Computed values

- Hf1 Mo1 Si1 in #62: vdW-DF-cx DOS within ~0.4 eV of E_F 0.456 states/eV per atom
- Sc2 Se2 Te1 in #71, -1% (001) biaxial strain: DFT-HSE06 calculated energy band gap 1.36 eV
- P2 Ru2 Y1 in #129: OFR2 DOS within ~0.2 eV of E_F 0.526 states/eV per atom
- NdAlSi2 in P-3m1, +1.6% biaxial strain in the (0001) plane: MACE-MPA-0 (machine-learned potential) volume per atom 21.1 A^3/atom
- Hf3 N1 V1 in #221, in the Hf3TaN lattice: DFT-HSE06 maximum atom-resolved spin moment 2.166 μB
- Mg1 Pb2 Se4 Zn1 in #6: TASK m_e* 0.66 m_0
- Al3 Ga4 P3 Sb4 in #160, +0.8% (0001) biaxial strain: DFT-PBEsol volume per atom 25.4 A^3/atom
- Ba3 O1 in #67: DFT-HSE06 DOS within ~0.2 eV of E_F 0.880 states/eV per atom, polycrystalline shear modulus in the Voigt-Reuss-Hill approximation 5.22 GPa, Hill-averaged Young's modulus 13.18 GPa, Poisson's ratio (Voigt–Reuss–Hill average) 0.261, polycrystalline longitudinal elastic wave velocity v_l 2.260 km s⁻¹, polycrystalline transverse sound velocity 1.284 km s⁻¹
- Sc4BAs2 in I4/mmm: PET-OMAD-S (machine-learned potential) elastic stiffness coefficient c44 36.45 GPa, Poisson's ratio (Voigt–Reuss–Hill average) 0.245, polycrystalline longitudinal elastic wave velocity v_l 5.976 km s⁻¹, polycrystalline transverse sound velocity 3.471 km s⁻¹, Debye temperature from elastic constants 429.4 K
- Mo1 Ta2 Ti1 in #123: WC DOS within ~0.2 eV of E_F 1.395 states/eV per atom, avg. Fermi velocity v_F 3.788 10⁵ m/s
- Fe5 Sc1 in #191, applied [1-100]–[11-20] shear of +3%: DFT-r2SCAN DOS within ~0.2 eV of E_F 0.797 states/eV per atom, spin polarisation in the vicinity of the Fermi level -63.34 %, maximum atom-resolved spin moment 2.681 μB, strain energy 2.216 meV per atom, shear stress τ 1.723 GPa
- Bi4 Mg2 Pd4 Ti1 Zr1 in #82: SevenNet-l3i5 (machine-learned potential) polycrystalline shear modulus in the Voigt-Reuss-Hill approximation 18.08 GPa, Hill-averaged Young's modulus 50.55 GPa, elastic stiffness coefficient c11 104.5 GPa, elastic stiffness coefficient c12 71.83 GPa, elastic stiffness coefficient c13 72.25 GPa, elastic stiffness coefficient c33 101.7 GPa